Calculated properties

Within r2SCAN+rVV10, Sc<sub>2</sub>O<sub>3</sub> (110) [Ia-3] on top of C (110) [Fd-3m] is found to have a shortest interatomic distance across the interface of 1.44 Å.

Within r2SCAN+rVV10, Pm-3m LuMg(100) on P63/mmc SrIn2P2(10-10) is found to have a shortest interatomic distance across the interface of 2.60 Å and an interface dipole potential step ΔV of 0.164 eV.

NbN (100) [Fm-3m] on top of SrHCl (001) [P4/nmm] was studied in r2SCAN+rVV10, where its shortest interatomic distance across the interface equals 2.99 Å and its interface dipole potential step ΔV equals 0.0979 eV.

CuAl (001) [C2/m] on top of CaZrO<sub>3</sub> (010) [Pnma] was studied in r2SCAN+rVV10, where its shortest interatomic distance across the interface equals 1.81 Å and its interface dipole potential step ΔV equals 1.30 eV.

Within r2SCAN+rVV10, Ni<sub>3</sub>Sn<sub>4</sub> (001) [C2/m] on top of ScAlN<sub>2</sub> (110) [Pmc2<sub>1</sub>] [wurtzite (10-10)] is found to have a shortest interatomic distance across the interface of 1.90 Å and an interface dipole potential step ΔV of 1.44 eV.

Within r2SCAN+rVV10, NiAs (10-11) [P6<sub>3</sub>/mmc] on top of BaWO<sub>4</sub> (001) [I4<sub>1</sub>/a] is found to have a shortest interatomic distance across the interface of 1.95 Å and an interface dipole potential step ΔV of 0.979 eV.

ZrRu (110) [Pm-3m] on top of HfS<sub>2</sub> (0001) [P-3m1] was studied in r2SCAN+rVV10, where its shortest interatomic distance across the interface equals 2.37 Å and its interface dipole potential step ΔV equals -0.787 eV.

Within r2SCAN+rVV10, Cu<sub>2</sub>GeTe<sub>3</sub> (010) [Imm2] on top of La<sub>2</sub>O<sub>3</sub> (0001) [P-3m1] is found to have a shortest interatomic distance across the interface of 1.97 Å and an interface dipole potential step ΔV of 0.787 eV.

P63/mmc Mg(0001) on P21/c La2Si2O7(011) was studied in r2SCAN+rVV10, where its shortest interatomic distance across the interface equals 1.99 Å and its interface dipole potential step ΔV equals 2.44 eV.

Within r2SCAN+rVV10, Al (111) [Fm-3m] on top of CdCl<sub>2</sub> (0001) [R-3m] is found to have a shortest interatomic distance across the interface of 3.51 Å and an interface dipole potential step ΔV of 0.0350 eV.

Al (110) [Fm-3m] on top of CsHgF<sub>3</sub> (110) [Pm-3m] was studied in r2SCAN+rVV10, where its shortest interatomic distance across the interface equals 1.69 Å and its interface dipole potential step ΔV equals -1.14 eV.

NbN (10-10) [P-6m2] on top of CaPtO<sub>3</sub> (011) [Cmcm], coincidence cell 2 was studied in r2SCAN+rVV10, where its shortest interatomic distance across the interface equals 1.99 Å and its interface dipole potential step ΔV equals -0.208 eV.

SrTiO<sub>3</sub> (100) [Pm-3m] on top of Si<sub>3</sub>Ge (110) [P-4m2] [diamond structure (100)], coincidence cell 2 was studied in r2SCAN+rVV10, where its shortest interatomic distance across the interface equals 1.65 Å and its interface dipole potential step ΔV equals -0.807 eV.

NdCd (110) [Pm-3m] on top of InTaO<sub>4</sub> (110) [P2/c] was studied in r2SCAN+rVV10, where its shortest interatomic distance across the interface equals 2.28 Å and its interface dipole potential step ΔV equals -0.162 eV.

Within r2SCAN+rVV10, RuO<sub>2</sub> (110) [P4<sub>2</sub>/mnm] on top of Cu<sub>2</sub>CdSiS<sub>4</sub> (010) [Pmn2<sub>1</sub>] is found to have a shortest interatomic distance across the interface of 1.92 Å and an interface dipole potential step ΔV of 0.397 eV.

Within r2SCAN+rVV10, Be (10-10) [P6<sub>3</sub>/mmc] on top of Mg<sub>3</sub>BN<sub>3</sub> (10-10) [P6<sub>3</sub>/mmc] is found to have a shortest interatomic distance across the interface of 1.58 Å and an interface dipole potential step ΔV of 1.81 eV.